{"formula": "amorphous Ga2O3", "case": "Ga atom (neighbours O at 1.82, 1.89 and 1.92 Å; nearest metal Ga at 3.10 Å; 1.92 Å from the defect) with the most spin in its sphere at an O vacancy (charge +1; the missing O was bonded to 3 Ga; nearest metals Ga at 1.9 Å, Ga at 2.0 Å, Ga at 2.2 Å, Ga at 3.1 Å and Ga at 3.3 Å)", "xc": "LAK on r²SCAN geometries", "remark": "not checked against measurements; a learned potential made the glass; the isotropic part lacks core polarization; this form is never the stable one in HSE06", "isotropic hyperfine parameter for ⁶⁹Ga [MHz]": 2749, "gallium-69 principal hyperfine value of least magnitude [MHz]": 2674, "⁶⁹Ga hyperfine principal value (intermediate in magnitude) [MHz]": 2675, "principal value of A(⁶⁹Ga) with the largest magnitude [MHz]": 2899}